[OFR2] MgTiAu₄ (Cmmm, orthorhombic): computed band gap = 0.0 eV
[r2SCAN+rVV10] MnGeSe₄ (P2/m, monoclinic), atomically thin sheet, 2 layers: energy of cleavage = 0.3 J/m²
[PBEsol] ScRh₄ (I4/m, tetragonal): ΔE_f = -0.4 eV atom⁻¹
[r²SCAN] Na₃H₂I, thin (100)-oriented layer, about 9 Å thick (on the ordered crystal's own axes): computed lowest direct bandgap = 4.150 eV